Crystal, Space group, Case, Functional, Remark, Result
AlN, "P63mc, hexagonal", "Y on Al's site at the threading edge (a-type) dislocation, Burgers vector 1/3⟨11-20⟩, line along [0001], glide plane (1-100), core structure: 4 ring, one defect per 10.0 Å of line", HSE06 on r²SCAN geometries, not checked against measurements, "equilibrium charge state q at the dislocation core for E_F = E_VBM + E_g/2 0.00 e; stable q (bulk site, E_F − E_V = E_g/2) 0.00 e"
fourth transition state in the aqueous oxidation of the Cd-Se bond of Cd(OH)(H2O)2-SeH (a cluster model of CdSe) by Br2, -, "3 further explicit waters, etchant at 1 mol/L, multistep oxidation; at this point: Cd-Br forms", ωB97M-V/SMD//B3LYP-D4, -, Cd-Se WBO (bond to leaving group) 0.20; central Cd atomic charge (IAO) 1.52 e; leaving Se atom charge (IAO) 0.13 e; Cd-Br Wiberg bond order (forming bond) 0.04
third transition state in the aqueous cleavage of the Ge-Ge bond of Ge(OH)2F-GeH3 (a cluster model of germanium) by OH⁻, -, "3 further explicit waters, etchant at 1 mol/L, associative path; at this point: Ge-O forms", ωB97M-V/SMD//B3LYP-D4, -, central Ge atomic charge (IAO) 1.81 e; leaving Ge atom charge (IAO) -0.38 e; Ge-O Wiberg bond order (forming bond) 0.07
HfZrO4, "Pc, monoclinic", "W at the Hf position next to Al at the Hf position, polar orthorhombic phase, Hf and Zr in alternate (001) planes, charge 0, spin 1/2, about C1 symmetry, nucleus: Zr with 7 O at 2.06 to 2.27 Å, 3.39 Å from the atom with the most spin", HSE06 hybrid DFT, not checked against measurements, ⁹¹Zr quadrupole coupling constant C_Q 35.6 MHz; asymmetry parameter of the electric-field-gradient (EFG) tensor 0.55
non-crystalline TiSi2O6, -, "one CO2 molecule, energetically preferred site in one glass model, centered 2.62 Å from the nearest atom of the unperturbed network, closest approach O–Ti at 2.28 Å", r²SCAN+rVV10, "not checked against measurements; a learned potential made the glass; bonds of the glass change; for the intact gas, which may also react with the glass; counted from a lower form of the glass", energy of solution from the gas phase (negative if energetically favourable) -0.38 eV; zero-point correction to the dissolution energy 0.04 eV
amorphous Ga2O3 (a-Ga2O3), -, "Ga atom (bonded to 4 O; 2.63 Å from the defect) at an O vacancy holding one H (charge +1; as H on metal; the missing O was bonded to 3 Ga; nearest metals Ga at 1.6 Å, Ga at 2.8 Å, Ga at 3.0 Å, Ga at 3.1 Å and Ga at 3.3 Å)", LAK on r²SCAN geometries, such values missed their lab check; a learned potential made the glass, ⁷¹Ga quadrupole coupling C_Q (eQV_zz/h) 17.1 MHz
the gas-phase abstraction Ir(Me-amd)(CO)2 + Cl → Ir(CH3NC(CH3)NCH2)(CO)2 + HCl, -, "Me-amd: N,N'-dimethylacetamidinate", ωB97X-D3(BJ), -, "first product's Hirshfeld charge on iridium 0.03 e; Cl-H distance (new bond, second product) 1.28 angstrom; Cl-H Mayer BO (bond formed, product 2) 0.99; Hirshfeld atomic charge of Cl in the second reaction product -0.13 e"
Ti2N, "P42/mnm, tetragonal", P trapped at a vacancy of N, r2SCAN meta-GGA, "not checked against measurements; the lowest interstitial has a host atom off its site, which may take a high barrier to reach; in the undisturbed crystal it would dissolve less, bind to vacancies more strongly and perhaps move faster", log₁₀(N_vac/N_host) for a trapped P fraction of 0.5 at T = 100 °C -25.7; log₁₀(N_vac/N_host) for a trapped P fraction of 0.5 at T = 400 °C -14.1; log₁₀(N_vac/N_host) for a trapped P fraction of 0.5 at T = 800 °C -8.7
gaseous MnCp(CO)(NH3), -, name: ammine(carbonyl)(cyclopentadienyl)manganese, r²SCAN-D4//ωB97X-D3(BJ), not checked against measurements; a ground state's spin is unsure; an electronic state is unsure, ionisation energy (vertical) 6.04 eV
3C-SiC, "F-43m, cubic", "Ga at the Si position, 3C polytype, charge 0, spin 1/2, about C3v symmetry, nucleus: Si with 4 C at 1.88 to 1.89 Å, 3.47 Å from the atom with the most spin, mean of 3 alike", DD-PBE0 on HSE06 geometries, the isotropic part lacks core polarization, isotropic hyperfine constant a(²⁹Si) 5.81 MHz; b(²⁹Si) (A∥ = a + 2b) -0.16 MHz
a free-standing (10-10) film of 6 cation layers cut from wurtzite (P63mc) GaN, -, "2×1 cell, bare, doped with 1 Al for Ga per 33 Å² cell, dopants in the second cation layer", one-shot HSE06 on r²SCAN+rVV10 orbitals and geometries, the same calculation in r2SCAN+rVV10 missed its lab check, "Al segregation energy ΔE_seg (mid-film reference, negative when energetically preferred) 0.001 eV per Al"
amorphous InGaZnO_x (In/Ga/Zn molar ratio 2/1/1), -, "mean spectrum of 8 random O atoms, defect-free, melt-quenched sample 8, broadened by 1 eV, energy scale aligned to the experimental peak of ZnO", r²SCAN with half a core hole, not checked against measurements; a learned potential made the glass, absolute height of the 1st of 2 peaks in the oxygen K-edge absorption spectrum 0.97 Mb; O K-edge XAS intensity at the top of peak 2 of 2 (as a cross section) 0.92 Mb
IrF(ads) → Ir(ads) + F(ads) on N-covered Ir(111) (3.9 N atoms/nm²), -, 1.03 nm² of surface per periodic cell, rev-vdW-DF2, this method missed its lab check on clean surfaces' barriers, "activation energy (E_a) relative to the adsorbed reactant state 1.47 eV; reverse barrier height, E_b,rev, from products at infinite separation on the surface 0.38 eV; transition-state energy relative to that on the clean surface, both referenced to the gas phase 0.76 eV"
lone Bi adatom on H/Si(111) with every first-layer Si atom bearing one H, -, -, GGA-PBEsol, the same calculation in r2SCAN+rVV10 missed its lab check on metal adatoms; it has partly or wholly broken a bond of the surface, adsorption energy referenced to the isolated gas-phase atom (negative if bound) -1.340 eV
Si on Al's site with added H near the interface of amorphous Al2O3 on amorphous InGaZnO4, -, 0.9 Å into the amorphous Al2O3 from interface 1, HSE06 hybrid DFT, one site in one model; the passivant doesn't stay bonded at the defect; this method missed its lab check, "one third of the trace of the 1H hyperfine tensor A, atom with the most spin, charge state +1 1300.9 MHz"
shorted FeCAP made of (001)-oriented Pca21 Hf0.5Zr0.5O2 and Nb(110) electrodes, -, "monodomain ferroelectric 8 cation layers thick, bcc Nb strained to be commensurate with it, ordered cation sublattice, sharp interfaces, zero of polarization at cubic fluorite", LDA on r²SCAN+rVV10 geometries, the same calculation in r2SCAN+rVV10 missed its lab check; includes any change in the interface's bonding, change in electron barrier height on polarisation reversal (pointing away from the electrode minus towards it) 0.01 eV
ZnTe, "F-43m, cubic", "F at an interstitial site, at the energy minimum of the migration path", r2SCAN meta-GGA, not checked against measurements, "lowest principal value of the force dipole tensor at defect charge q = -1, Fermi level at the top of the valence band (positive when it dilates the crystal) 0.7 eV; elastic dipole tensor, middle principal component, q = -1, E_F at VBM, positive if the defect expands the lattice 0.7 eV; largest elastic dipole eigenvalue at charge -1, Fermi energy at the valence-band maximum (positive if the lattice expands) 1.9 eV"
gaseous InMe2(OPh), -, name: dimethyl(phenoxo)indium, binary-encounter-Bethe (BEB) theory on G0W0 levels//ωB97X-D3(BJ), this method missed its lab check, peak electron-impact TICS 27.2 Å²
A-type La2O3, -, "C at the O position, total magnetic moment 0 μB for q = +4 and 1 μB for q = +3, metastable configuration at q = +4", HSE06 + one-dimensional multiphonon theory, "one charge is never the lowest (negative U); the host also self-traps holes; the repulsion is overstated; such values missed their lab check badly, and real capture can be far faster", "direct non-radiative multiphonon capture cross-section for holes at 300 K, defect initially in charge state +3 5.4e-24 cm²; direct non-radiative multiphonon capture cross-section for holes at 450 K, defect initially in charge state +3 2.6e-22 cm²; nonradiative hole capture coefficient at 300 K, direct multiphonon emission, for a centre initially in charge state +3 4.2e-17 cm³/s; thermal activation energy of σ_p near 300 K, hole capture by the defect in charge state +3 0.25 eV"
hydroxylated α-Al2O3(1-102) substrate with 4.1 × 10¹⁴ terminal and 4.1 × 10¹⁴ bridging OH groups per cm², -, "surface Al atom (bonded to 5 O, and to C of the adsorbate; 1.4 Å below the adsorbate-free surface's top heavy atom) beside reacted AlMe3 (split into C2H6Al (on Al and O) and CH3 (on Al)), surface coverage 0.82 nm⁻²", HSE06 ΔSCF on r²SCAN+rVV10 geometries, "its lab check passed, but had no case like this; other products may be lower", Al 2p3/2 core-level shift with respect to the substrate line -0.26 eV
(0001) face of beta-Si3N4 carrying 6.0 NH2 sites and 6.0 NH sites per nm², -, "band of the antisymmetric N-H stretch of NH2 bonded to Hf and Si (one mode per cell) at the reacting site after the step N-Hf(NH2)(NMe2)2* + NH3 → N-Hf(NH2)2(NMe2)* + HNMe2 (earlier: Hf(NMe2)4 binds at N-H and loses NMe2 as HNMe2, then NH3 replaces the grafted group's NMe2 with NH2, releasing HNMe2), cell covering 1.5 square nanometres", r²SCAN+rVV10, not checked against measurements; the product may have lower forms, I_IR per cell (E ⊥ surface) 0.1 km/mol
rutile TiO2, -, "missing Ti atom next to F at the O position, q = -3", r2SCAN meta-GGA, -, q_Bader(O) for one atom 2.2 Å from the defect center -1.02 e; q_Bader(Ti) for one atom 2.2 Å from the defect center 2.33 e; q_Bader(O) averaged over 2 atoms 2.3 Å from the defect center -0.99 e; q_Bader(O) for one atom 2.5 Å from the defect center -1.02 e; q_Bader(Ti) for one atom 2.8 Å from the defect center 2.33 e; q_Bader(O) averaged over 4 atoms 3.0 Å from the defect center -1.17 e
HCl adsorbate on the IrAl(110) slab with mixed Al–Ir termination and a pre-existing Cl adlayer of 7.8 atoms/nm², -, 1.02 nm² of surface per periodic cell, rev-vdW-DF2, -, intra-adsorbate Cl–H bond length 1.30 angstrom
CdS, "F-43m, cubic", "shear plane (111), shear direction [1-10], remaining stresses zero", r2SCAN meta-GGA, -, Cauchy shear stress at 1.4% shear strain 0.17 GPa; Cauchy shear stress at 3.5% shear strain 0.41 GPa; Cauchy shear stress at 7% shear strain 0.80 GPa; Cauchy shear stress at 10.5% shear strain 1.15 GPa; Cauchy shear stress at 14% shear strain 1.44 GPa; Cauchy shear stress at 17.5% shear strain 1.68 GPa
the gas-phase dissociation TeH(OtBu) → Te(OtBu) + H, -, -, B2GP-PLYP-D3(BJ)//ωB97X-D3(BJ), not checked against measurements, bond dissociation energy D_0 2.50 eV
gas-phase reaction Hf(MeCp)2(CH3)2 + Si(OH)(NH2)3 → Hf(OSi(NH2)3)(MeCp)(CH3)2 + MeCpH, -, second reactant: a molecular model of a silanol on nitride; surface modeled: silicon nitride; MeCpH: 1-methylcyclopentadiene, ωB97M-V//ωB97X-D3(BJ), "not checked against measurements; the new group bends back onto the metal, which a surface may not allow", "Δ_rH(298 K) -8.6 kJ mol⁻¹; ΔG_rxn (100 °C, 1 bar) -11.8 kJ mol⁻¹; ΔG_rxn (200 °C, 1 bar) -11.8 kJ mol⁻¹; ΔG_rxn (300 °C, 1 bar) -11.6 kJ mol⁻¹; ΔG_rxn (400 °C, 1 bar) -11.1 kJ mol⁻¹"
the reaction CuI* + Al* → AlI* + Cu* on Al/Cu-terminated η2-CuAl(001) (axes b < c < a), -, -, optB88-vdW//rev-vdW-DF2, the same calculation in rev-vdW-DF2 missed its lab check, "E_TS − E_IS, with the reactants adsorbed separately as the initial state 0.61 eV"
methylated silica glass (SiCOH) with equal numbers of methyl groups and Si atoms (simulation cell Si22C22O33H66), -, one NO molecule, r²SCAN+rVV10, not checked against measurements; the glass is a bond-switching model; the search can miss sites where the gas takes an electron or reacts, "dissolution energy at the most favourable site (referenced to the free gas, negative for binding, 5-cell median) -0.28 eV; median solution energy over 5 cells with zero-point correction (most favourable site in each, relative to the free gas, negative if bound) -0.26 eV"
Zn4SeS3, P-43m, "interstitial Al, an ordered alloy", G₀W₀@r²SCAN + r²SCAN relaxation energies, a lower state may be missing; the host's gap may be too narrow; the guest may have taken a host atom's site; not converged with the cell's size; not checked against measurements, (+/-) transition level above the valence band 3.16 eV
WC, "P-6m2, hexagonal", "WC prototype, tensile loading in the [2-1-10] direction at a fixed negative pressure of magnitude 2 GPa, other stresses relaxed, stress and strain referenced to the hydrostatic state", r2SCAN meta-GGA, -, length of the most stretched W–C bond at 12.5% tensile strain 2.293 angstrom; length of the most stretched W–C bond at 15% tensile strain 2.312 angstrom; length of the most stretched W–C bond at 17.5% tensile strain 2.333 angstrom; length of the most stretched W–C bond at 20% tensile strain 2.354 angstrom; length of the most stretched W–C bond at 22.5% tensile strain 2.375 angstrom; length of the most stretched W–C bond at 25% tensile strain 2.392 angstrom
the gas-phase protolysis CuI + H2O2 → Cu(OOH) + HI, -, -, collision-limit rate theory on PBE0-D3(BJ)//ωB97X-D3(BJ), "the same calculation in ωB97M-V missed its lab check on rates; no saddle was found, and the real rate may be far lower", decadic logarithm of an upper limit on the reaction rate constant in cm³ per molecule per second at 100 °C in the high-pressure limit -31.9; decadic logarithm of an upper limit on the reaction rate constant in cm³ per molecule per second at 200 °C in the high-pressure limit -27.0; decadic logarithm of an upper limit on the reaction rate constant in cm³ per molecule per second at 300 °C in the high-pressure limit -23.8; decadic logarithm of an upper limit on the reaction rate constant in cm³ per molecule per second at 400 °C in the high-pressure limit -21.5
MgZnSe2, "P-4m2, tetragonal", "Mn at the Mg position, alloy with ordered site occupancies", HSE06 hybrid DFT, -, minimum Mn–Se interatomic distance in charge state +1 2.49 angstrom; displacement of Mn from the lattice site in charge state +1 0.01 angstrom